crystal & space group & case & functional & remark & result \\
\hline
bare Ag(111) substrate & - & ordered monolayer of the carboxylic acid C7H6O2 (R-COOH → RCOO* + ½ H2, R = phenyl), surface density 3.47 molecules per nm², 1 in each cell & rev-vdW-DF2 & this kind of calculation missed its lab check; such changes were mostly too negative & change in work function on coating -0.61 eV \\
interface-adjacent H interstitial in the Al2O3/In0.5Ga0.5As(110) heterostructure & - & 0.1 Å into the amorphous Al2O3 from interface 2, the lower (110) face of In0.5Ga0.5As against Al2O3, bonded to 1 As at charge +1, bonded to 1 As at charge -1 & r2SCAN & one site in one model; one charge is only metastable; the same calculation in HSE06 missed its lab check & transition level above valence band of In0.5Ga0.5As (+1/0) 1.07 eV \\
gas-phase dissociative electron attachment e⁻ + NbCl5(OMe2) → NbCl4(OMe2)⁻ + Cl & - & - & B2GP-PLYP-D3(BJ)//ωB97X-D3(BJ) & not checked against measurements & thermochemical threshold energy at 0 K 0.88 eV \\
dissociation of adsorbed HCOOH into adsorbed CHOH and O on Ir(111) at an EtCp precoverage of 1.2 nm⁻² & - & A = 1.61 nm² & harmonic transition-state theory on rev-vdW-DF2 & this method missed its lab check on clean surfaces' barriers & log10 of the forward rate constant in s⁻¹ (200 °C) 4.2; log10 of the forward rate constant in s⁻¹ (300 °C) 5.6; log10 of the forward rate constant in s⁻¹ (400 °C) 6.5; log10 of the backward rate constant in s⁻¹ (300 °C, per site at unit coverages) 7.5 \\
Mo interstitial in a-Ge2As3Se5 & - & 0 charge state, average over supercells & HSE06 on r2SCAN geometries & not checked against measurements; a learned potential made the glass; charge or spin leaves the guest in some cells; the guest binds to a flaw of the glass in some cells; a lower path may be missing; an electronic state is unsure; a saddle is unconfirmed & barrier to migrate 10 Å from its lowest site 2.57 eV \\
rhombohedral AlLaO3 & - & Al-site Re & HSE06 & - & emission width at 300 K (electron capture at charge +2) 0.73 eV \\
HfO2 & Pca2_1, no. 29 & Hf-site Zr complexed with Hf-site Ti, charge +1, spin 1/2, about C1 symmetry, nucleus: Hf with 7 O at 2.09 to 2.23 Å, 2.14 Å from the atom with the most spin & PBEsol on HSE06 geometries & hardly checked against measurements for such a metal; a lower, rearranged state exists; the electron may be partly the host's own; the isotropic part lacks core polarization & isotropic ¹⁷⁷Hf hyperfine coupling a -13.8 MHz; axial ¹⁷⁷Hf hyperfine coupling b (A∥ = a + 2b) -0.36 MHz \\
amorphous In-Zn-O with In:Zn = 5:1 & - & O atom (bonded to 3 In and 1 Zn at 2.11 to 2.39 Å), pristine, quenched model 5 & LAK on r2SCAN geometries & such values missed their lab check; a learned potential made the glass & quadrupole coupling C_Q of ¹⁷O -2.68 MHz \\